Computed values

crystal, system, theory, "⟨d(N–Si)⟩ (defect N, 3 neighbors, 64-site cell, 1 k-point) [Å]", "⟨d(S–Si)⟩ (defect S, 3 neighbors, 64-site cell, 1 k-point) [Å]"
diamond cubic silicon, "substitutional nitrogen paired with substitutional sulfur, 0 charge state, C_3v configuration", RPBE at r2SCAN's lattice, 1.841, 2.320